Compound	Symmetry	System	Method	Remark	Result
Bi3 Ge4 In1 Te10	Pm, No. 6	neutral V_Te (site 5 of 10), 36-atom cell	r²SCAN	-	DOS near EF (about ±0.4 eV) 0.225 states/eV per atom
Fe1 Ta2 V1	Fm-3m, No. 225	(110) surface, 6.5 Å film	MACE-MPA-0 (machine-learned potential)	-	surface energy σ 2.34 J m⁻²
Au1 Ca2 Sr2	C2/m, No. 12	Ba_Sr, 1 in 12	HSE06	doubtful: the cells may differ in a second way, such as a distortion that only some of them made, so their differences needn't come from the stated change	substitution energy 0.02 eV
Al1 Ni1 Rh1 Y2	-	(100) thin film, about 8 Å thick (on the ordered crystal's own axes), with Ga for the outermost Al	r²SCAN	-	E_vac − EF 3.47 eV